First-principles data

Within DFT-r2SCAN, Al10TiTa (#148) ((11-20) biaxial strain, ε = -1.5%) is found to have a density of states within about 0.4 eV of the Fermi energy of 0.410 states/eV per atom, a strain energy Es of 5.697 meV/atom and a mean in-plane stress (negative in compression) of -3.921 GPa.
Within DFT-HSE06, Tl2PdF3Br (Amm2) (+2.25% shear strain between [001] and [100]) is found to have an average electron effective mass of 0.83 m₀.
Al2GaP3 (#156) (-0.8% axial strain in the [0001] direction) was studied in GFN1-xTB (tight binding), where its strain energy Es equals 0.442 meV/atom and its applied uniaxial stress (σ > 0 for tension) equals -0.897 GPa.
Within AM05, Sn3SiC (#46) (remark: doubtful) is found to have a density of states within about 0.2 eV of the Fermi energy of 0.303 states/eV per atom.
Within DFT-HSE06, rocksalt cadmium selenide ([110], [001] shear strain component = +1.8%) is found to have a strain energy Es of 0.722 meV/atom and a shear component of the stress tensor of 0.554 GPa.
Within DFT-r2SCAN, Pt2Mo (#71) (pressure: 12 GPa) is found to have a density of states within about 0.2 eV of the Fermi energy of 0.560 states/eV per atom and an avg. Fermi velocity vF of 5.817 10⁵ m/s.
Within PET-MAD-S 1.6 (machine-learned potential), tetragonal Nb5Ge3 is found to have a cell volume per atom of 17 Å³/atom.
Within DFT-r2SCAN, Rb3ReO4 (Imm2) (on the lattice of Cs3ReO4) is found to have a calculated min. direct gap of 2.207 eV.
Mo5W2 (#139) was studied in SevenNet-l3i5 (machine-learned potential), where its heat of formation equals 0.0 eV atom⁻¹.
ordered Hf0.5Ti0.5GeO4 (#44) ((001) biaxial strain, ε = +1.5%) was studied in DFT-HSE06, where its lattice constant a equals 6.479 Å, its lattice parameter b equals 6.582 Å, its length of lattice vector c equals 5.944 Å, its ρ equals 6.546 g/cc, its average nearest-neighbor distance ⟨dNN⟩ equals 1.903 Å and its minimum first-shell distance around Ge equals 1.861 Å.
Within GW (G0W0@r2SCAN), InPS (#12) is found to have a calculated VBM–CBM gap of 1.9 eV.
Within r2SCAN+D3(BJ), C7H3F2As (#11) (pressure: 4 GPa) is found to have a calculated min. direct gap of 2.418 eV.